At the ωB97X-D3(BJ) level, gaseous YCl2(SMe) (name: dichloro(methanethiolato)yttrium) shows a ZPE of 1.117 eV, a lowest harmonic frequency of 30 cm^-1 and a maximum harmonic wavenumber ν̃_max of 3175 cm^-1.